Calculated properties

Compound & Symmetry & System & Method & Remark & Longitudinal force constant Φ$_L$(Ni–N) for the 2 N atoms nearest to Ni [eV/Å²] & k$_{stretch}$(Ni–N) for the 3rd nearest N [eV/Å²] & k$_{stretch}$(Ni–N) for the 4th nearest N [eV/Å²] \\
\hline
wurtzite AlN & P63mc & Ni on Al's site, charge -1, 2 unpaired electrons & PBEsol & from a small supercell, whose images affect the defect strongly; sensitive to a small gap between the defect's levels & 4.9 & 6.0 & 5.1 \\